- (100)-oriented tetragonal Sc4Ru3Fe surface [I4/mmm], 4.5 Å film: r2SCAN magnetic moment 0.43 μB/atom
- (0001)-oriented hexagonal La3Co3Bi surface [P6_3/m], 10.6 Å film: r2SCAN magnetic moment 0.41 μB/atom
- monoclinic FeCo2Ni2 [Cm]: PBEsol magnetic moment 1.38 μB/atom
- orthorhombic CoNi3Cu3 [Imm2]: PBEsol magnetic moment 0.38 μB/atom
- (100)-oriented orthorhombic Co3Si surface [Pmmn], 4.0 Å film: r2SCAN+rVV10 magnetic moment 1.26 μB/atom
- Fe3Ir [R-3m], (0001) surface, 5.1 Å film: LDA magnetic moment 1.90 μB/atom
- Fe4Al3, (001) film, about 10 Å thick ({100} on the underlying cubic axes), with Ga for the outermost Al: HISS magnetic moment 1.50 μB/atom
- (100)-oriented tetragonal VPd surface [P4/nmm], 9.2 Å film: r2SCAN (remark: doubtful: the cells may be in different spin or electronic states, so their differences needn't come from the stated change) magnetic moment 0.40 μB/atom
- Co2AgCu [R3m]: PBEsol magnetic moment 0.82 μB/atom
- Co6Pd [I4/mmm]: PBEsol magnetic moment 1.45 μB/atom
- UPt [Cmcm], (001) surface, 4.0 Å film: BEEF-vdW magnetic moment 1.29 μB/atom
- monoclinic Mn2Fe2Pt4Ni5 [Cm]: PBEsol magnetic moment 1.29 μB/atom
- (010)-oriented monoclinic CoPt2Ni3 surface [Cm], 5.3 Å film: HISS (remark: doubtful: the cells may differ in a second way, such as a distortion that only some of them made, so their differences needn't come from the stated change) magnetic moment 1.02 μB/atom
- MgCoO3 [R-3], (0001) surface, 9.0 Å film: r2SCAN magnetic moment 0.20 μB/atom
- KMoPO5Cl [P4/nmm], (100) surface, 12.9 Å film: rMS-RPBEl magnetic moment 0.11 μB/atom
- tetragonal EuOBr [P4/nmm]: PBEsol+SOC magnetic moment 1.99 μB/atom